Computed values

Task: estimate the PET-MAD-S 1.6 (machine-learned potential) result for an In dopant on an Al site (next to 6 Al and 6 V) in intermetallic V2Al3 in P4/m (1 in every 18 substituted).
Answer: energy of substitution 1.01 eV

Q: What does DFT (LDA) give for a Pt dopant on a Ni site in intermetallic CoNiAl6 in P-6m2 (1 in every 4 substituted) (remark: doubtful: it includes the strain energy of another functional's geometry)?
A: The energy of substitution is -0.81 eV.

Q: What does DFT-HSE06 give for a Fe dopant on an Al site (next to 8 Al, 2 Nb and 2 Ta) in intermetallic TaNbMoAl9 in Fmm2 (1 in every 27 substituted)?
A: The energy of substitution is 0.05 eV.

Q: What does DFT-PBEsol give for a Ga dopant on a Nb site in A15 Nb3In (1 in every 24 substituted) (remark: doubtful)?
A: The energy of substitution is -0.41 eV.

Q: What does DFT-r2SCAN give for Br substituting for F (site 3 of 3) in Mg2AgF5 in Cmcm (1 in 30)?
A: The energy of substitution is 3.37 eV.

Task: estimate the MS-B86bl result for a Mo dopant on a Nb site (site 1 of 2) in Nb3Ni5Sb5 (niobium nickel antimonide) in P1 (1 in every 6 substituted) (remark: doubtful: it includes the strain energy of another functional's geometry).
Answer: energy of substitution 1.52 eV

Q: What does DFT-r2SCAN give for an O dopant on a N site (4-fold site) in Li3H3N2 in Pm (1 in every 8 substituted)?
A: The energy of substitution is -0.01 eV.

Q: What does PET-MAD-S 1.6 (machine-learned potential) give for Al substituting for Ga in Ca3Ag3Ga in P-1 (1 in 4)?
A: The energy of substitution is 0.33 eV.

Task: estimate the DFT-r2SCAN result for a Mo dopant on a Nb site in Zr3NbC2N2 in R-3m (1 in every 4 substituted).
Answer: energy of substitution 1.48 eV

Task: estimate the DFT-r2SCAN result for Cd substituting for Hg in AgHg2InTe4 in I-42m (1 in 8).
Answer: energy of substitution -0.74 eV

Task: estimate the DFT-r2SCAN result for an Ag dopant on a Cu site in ZrCuGe (zirconium copper germanide) in P4/nmm (1 in every 8 substituted).
Answer: energy of substitution 0.73 eV

Q: What does DFT-HSE06 give for Al substituting for Ga in Co3GaC in Pm-3m (1 in 7)?
A: The energy of substitution is -0.69 eV.

Q: What does DFT-HSE06 give for an Os dopant on a Ru site in YRu4P2 (yttrium ruthenium phosphide) in P4_2/mnm (1 in every 16 substituted)?
A: The energy of substitution is 0.49 eV.

Q: What does DFT-HSE06 give for an Ag dopant on a Cu site (next to 6 Pd and 2 Pt) in intermetallic PtPd5Cu6 in C2/m (1 in every 18 substituted) (remark: doubtful: it includes the strain energy of another functional's geometry)?
A: The energy of substitution is 0.54 eV.

Q: What does DFT-HSE06 give for an As dopant on a N site in Li8N2Te in I4_1md (1 in every 8 substituted)?
A: The energy of substitution is -0.39 eV.

Task: estimate the DFT-PBEsol result for a Ti dopant on a Hf site in intermetallic HfFe4Pt in F-43m (1 in every 4 substituted) (remark: doubtful).
Answer: energy of substitution 0.31 eV

Q: What does PET-OMat-S (machine-learned potential) give for a Ga dopant on a Sn site in a sheet of ZrSnS4 (zirconium tin sulfide) (1 in every 6 substituted)?
A: The energy of substitution is 0.35 eV.

Q: What does DFT-HSE06 give for an As dopant on a Sn site in intermetallic Ag2La4HgSn in Pmmm (1 in every 4 substituted)?
A: The energy of substitution is -0.95 eV.

Q: What does DFT-r2SCAN give for a Cs dopant on a Fr site in Fr2AgAsBr6 in Fm-3m (1 in every 8 substituted)?
A: The energy of substitution is -0.12 eV.

Task: estimate the MACE-MPA-0 (machine-learned potential) result for a Co dopant on a Ni site (site 1 of 2) in intermetallic PtNi2Cu3Al6 in P4mm (1 in every 8 substituted).
Answer: energy of substitution 0.06 eV

Q: What does DFT-r2SCAN give for a P dopant on a S site (next to 1 Ca and 3 Mo) in CaMo6S8 (calcium molybdenum sulfide) in R-3 (1 in every 16 substituted)?
A: The energy of substitution is 1.92 eV.

Task: estimate the DFT-HSE06 result for a C dopant on a S site (site 2 of 2) in Y6As2PS3 in P-1 (1 in every 9 substituted).
Answer: energy of substitution 3.37 eV

Task: estimate the DFT-HSE06 result for Br substituting for Te in Y5Ni2Te in Fmmm (1 in 4).
Answer: energy of substitution 1.16 eV

Q: What does DFT-HSE06 give for a P dopant on a N site in La4NS3Cl3 in P6_3mc (1 in every 4 substituted) (remark: doubtful: it includes the strain energy of another functional's geometry)?
A: The energy of substitution is 2.79 eV.

Q: What does DFT-PBEsol give for Hf substituting for Ti (site 6 of 6) in Ti2CN in P3m1 (1 in 24)?
A: The energy of substitution is 0.23 eV.

Q: What does vdW-DF3-opt2 give for W substituting for Mo (next to 12 Al) in TiMo2Al8 in Cm (1 in 10) (remark: doubtful: it includes the strain energy of another functional's geometry)?
A: The energy of substitution is 0.56 eV.

Task: estimate the vdW-DF-cx result for Pb substituting for Ag in RbAgZnSe2 in C2/m (1 in 6) (remark: doubtful: it includes the strain energy of another functional's geometry).
Answer: energy of substitution 0.83 eV

Q: What does r2SCAN+rVV10 give for a Br dopant on a Se site (site 2 of 5) in ordered CdS0.375Se0.625 in P3m1 (1 in every 15 substituted)?
A: The energy of substitution is 0.65 eV.

Task: estimate the DFT-HSE06 result for Pb substituting for Sr (10-fold site) in Sr3SiO5 in I4/mcm (1 in 12) (remark: doubtful: it includes the strain energy of another functional's geometry).
Answer: energy of substitution 4.35 eV

Q: What does DFT-HSE06 give for Co substituting for Zr in ZrTe5 in Cmcm (1 in 6) (remark: doubtful: it includes the strain energy of another functional's geometry)?
A: The energy of substitution is 4.29 eV.

Task: estimate the DFT-PBEsol result for a Zn dopant on a Cu site in intermetallic Hf4PdCu in Cmmm (1 in every 6 substituted).
Answer: energy of substitution -0.17 eV

Q: What does r2SCAN+rVV10 give for Cr substituting for V in V3Te in Pm-3n (1 in 24)?
A: The energy of substitution is 0.98 eV.